According to PBEsol, rhombohedral Ti2Pd2GeSi (space group #160) has a bulk modulus B of 154 GPa.
Experiment gives CdS (F-43m) a band gap of 2.42 eV (sphalerite, 298 K). At the r2SCAN+rVV10 level, cubic cadmium monosulfide (space group #216) shows a calculated Eg of 1.47 eV.
According to HISS, tetragonal Ti2PtAu (space group #123) (with the lattice vectors of Ti2PtPd) has a total magnetic moment per atom of 0.54 μB per atom.
At the r2SCAN+rVV10 level, monoclinic CdSn2I6 (space group #12) (uniaxial strain ε = +1% along [100]) (remark: without LO-TO splitting) shows a maximum zone-center phonon frequency (no LO-TO splitting) of 141 cm⁻¹.